{"compound": "Zn5S2SeTe2", "space_group": "#119", "system": "neutral interstitial Se, 30-atom supercell", "method": "r2SCAN", "calculated widest gap near the Fermi level [eV]": 1.766, "calculated gap between filled and empty levels [eV]": 1.766}
{"compound": "Ba3VO5", "space_group": "I4/mcm", "system": "K substituting for Ba (10-fold site), 1 in 12", "method": "SCAN+rVV10", "remark": "doubtful: it includes the strain energy of another functional's geometry", "substitution energy [eV]": 1.52}
{"compound": "Cu3Ge", "space_group": "#139", "system": "(100) facet, t_film = 7.3 Å", "method": "r2SCAN", "calculated band gap [eV]": 0.00}
{"compound": "Ta2O5", "space_group": "Pbam", "method": "BLYP", "electron effective mass [m_e]": 0.72}